Calculated properties

We ran DFT (r2SCAN) on the neutral V_Si defect (next to 1 Ge and 3 Sn) in trigonal Sn3Si8Ge (P31m) (36-atom cell, from the pure elements) and found that its defect formation enthalpy ΔHf is 1.23 eV.

When a neutral Ge vacancy in GeSi2N4 (Imma) (56-atom cell, from the pure elements) is calculated with r2SCAN+D3(BJ), the defect formation enthalpy ΔHf is 7.05 eV.

When the neutral Cu_In defect in tetragonal In4CuAg (I422) (24-atom cell, from the pure elements) is calculated with r2SCAN+D3(BJ), the defect formation enthalpy ΔHf is 0.82 eV.

We ran DFT-PBEsol on a neutral Pb vacancy in H4Pb2CuO4Cl2 (P4mm) (26-atom cell, from the pure elements) (remark: doubtful) and found that its defect formation enthalpy ΔHf is 3.88 eV.

When the neutral V_S defect (next to 2 Cu and 2 Pt) in orthorhombic CuPtAsS2 (Cmc2_1) (30-atom cell, from the pure elements) is calculated with DFT (r2SCAN), the defect formation enthalpy ΔHf is 2.17 eV.

When the neutral Nb_Li defect in rhombohedral Nb2LiNaO6 (R3) (40-atom cell, from the pure elements) is calculated with SevenNet-0+D3(BJ) (machine-learned potential), the defect formation enthalpy ΔHf is 2.33 eV.

When the neutral Li_i defect in body-centered cubic Li (54-atom cell, from the pure elements) is calculated with DFT (r2SCAN) (remark: doubtful: it includes the strain energy of another functional's geometry), the defect formation enthalpy ΔHf is 0.68 eV.

When the neutral V_S defect (site 1 of 2) in rhombohedral MoS2 (under +1.5% of biaxial strain in the (0001) plane, 36-atom cell, Mo-rich) is calculated with SevenNet-l3i5+D3(BJ) (machine-learned potential), the defect formation enthalpy ΔHf is 1.58 eV.

We ran MACE-MPA-0 (machine-learned potential) on the neutral Ge_Mg defect (site 2 of 2) in rhombohedral Mg2GeSiO6 (R3) (40-atom cell, from the pure elements) and found that its defect formation enthalpy ΔHf is 5.35 eV.

We ran DFT-PBE on the neutral V_F defect in hexagonal RbF (P6_3/mmc) (32-atom cell, F-rich) and found that its defect formation enthalpy ΔHf is 5.80 eV.

When the neutral V_Ga defect in spinel Ga2MgO4 (Fd-3m) (28-atom cell, from the pure elements) is calculated with MACE-MPA-0 (machine-learned potential), the defect formation enthalpy ΔHf is 9.18 eV.

We ran LAK on the neutral V_C defect (next to 3 Si and 1 Ti) in rhombohedral TiSiC2 (R3m) (under -1% of biaxial strain in the (0001) plane (on the ordered crystal's own axes), 64-atom cell, from the pure elements) (remark: doubtful: it includes the strain energy of another functional's geometry) and found that its defect formation enthalpy ΔHf is 2.86 eV.

We ran DFT (r2SCAN) on the neutral Li_Cr defect in orthorhombic CrLi3O4 (Pmn2_1) (32-atom cell, from the pure elements) (remark: doubtful: it includes the strain energy of another functional's geometry) and found that its defect formation enthalpy ΔHf is 6.42 eV.

When the neutral N_i defect in cubic Au7Cu (Fm-3m) (32-atom cell, Au-rich) is calculated with PET-OMat-S (machine-learned potential), the defect formation enthalpy ΔHf is 2.95 eV.

We ran r2SCAN+rVV10 on a neutral Zr vacancy in A15 Zr3Sn (Pm-3n) (32-atom cell, Zr-rich) (remark: doubtful: it includes the strain energy of another functional's geometry) and found that its defect formation enthalpy ΔHf is 1.59 eV.

We ran r2SCAN+D3(BJ) on the neutral V_Au defect in C15 NaAu2 (24-atom cell, Na-rich) (remark: doubtful: it includes the strain energy of another functional's geometry) and found that its defect formation enthalpy ΔHf is 0.62 eV.

When a neutral Ag vacancy in TiAgAl2 (P4/mmm) (32-atom cell, from the pure elements) is calculated with DFT (r2SCAN), the defect formation enthalpy ΔHf is 0.55 eV.

When the neutral Cu_As defect in lautite (CuAsS) (24-atom cell, from the pure elements) is calculated with DFT-PBEsol, the defect formation enthalpy ΔHf is 0.78 eV.

When the neutral Se_i defect in monoclinic W5S6Se4 (Cm) (30-atom cell, from the pure elements) is calculated with DFT (LDA) (remark: doubtful: it includes the strain energy of another functional's geometry), the defect formation enthalpy ΔHf is 3.78 eV.

When a neutral N vacancy in delta′-NbN (P63/mmc) (36-atom cell, N-rich) is calculated with PET-OMAD-S (machine-learned potential), the defect formation enthalpy ΔHf is 2.37 eV.

When the neutral V_Si defect (next to 4 Co) in tetragonal NiCo2Si6 (I4/mmm) (45-atom cell, from the pure elements) is calculated with DFT (r2SCAN), the defect formation enthalpy ΔHf is 2.51 eV.

We ran DFT-PBEsol on the neutral V_C defect (site 1 of 3) in orthorhombic Si6C5Ge (Pmm2) (48-atom cell, from the pure elements) and found that its defect formation enthalpy ΔHf is 3.18 eV.

We ran DFT (LDA) on the neutral Pb_Sn defect in tetragonal TiSnPb2O6 (P4mm) (40-atom cell, from the pure elements) (remark: doubtful: it includes the strain energy of another functional's geometry) and found that its defect formation enthalpy ΔHf is 2.26 eV.

We ran DFT (r2SCAN) on the neutral V_Si defect (site 8 of 9) in rhombohedral Si9C (R3m) (40-atom cell, C-rich) and found that its defect formation enthalpy ΔHf is 3.41 eV.